DFT results

According to DD-PBE0, substitutional Mo on the Ga site (Mo_Ga) in GaP (1 in 16) has a theoretical widest gap near the Fermi level of 0.484 eV, a theoretical gap between filled and empty levels of 0.000 eV, a net spin moment of the cell of 1 μB and a largest spin moment on one atom of 0.662 μB. Measurements on GaP (F-43m) find a band gap of 2.24 eV (p-type).
According to OFR2, substitutional Sn on the Zr site (Sn_Zr) in monoclinic ZrSi₂ [C2/c, No. 15] (1 in 10) has a density of states within about 0.4 eV of the Fermi level of 0.256 states/eV per atom.